Calculated properties

Ni3Be/a-SiO2 by r²SCAN (remark: a learned potential made the glass) -> effective work function 4.22 eV, work function of the parted electrode 4.53 eV, unrelaxed work of separation 0.781 J/m²
Ta3Mo/a-Al2O3 by r²SCAN (remark: a learned potential made the glass; this method failed a lab check: effective work function on HfO₂) -> effective work function 3.84 eV